- otherwise uncovered Si₀.₅Ge₀.₅(001)-2×1, commensurate with the silicon lattice at −2.0% strain, reaction H* + H* → H2(g) (recombinative desorption) at neighbouring atoms of two dimers in one row (Si-H and Si-H), 2.36 nm² slab cell: RPBE//r²SCAN+rVV10 (remark: not checked against measurements; includes a rearrangement after desorption; one random arrangement of the alloy) desorption energy E_des (gaseous product) -0.13 eV
- rock salt GaN with Ca on 8.33% of the cation sites and Si on 8.33% of the cation sites, stress-free, one quasi-random Ga40Ca4Si4N48 cell: LDA (remark: the same calculation in r2SCAN+rVV10 missed its lab check) energy relative to the wurtzite phase 671.7 meV per formula unit